DFT results

Task: estimate the LAK on r²SCAN geometries result for F-43m AlP with [Sn_Al] = 1.5×10²¹ cm⁻³ (6.25% of Al sites) (non-SOC calculation, ordered array of neutral impurities, host at its undoped r2SCAN lattice constants) (remark: the same calculation in HSE06 missed its lab check).
Answer: electron effective mass from the plasma frequency (undoped host, rigid bands, same n) 0.484 m₀ and bare plasma frequency ω$_p$ of the pristine host under rigid-band n-type doping to the same carrier density 2.08 eV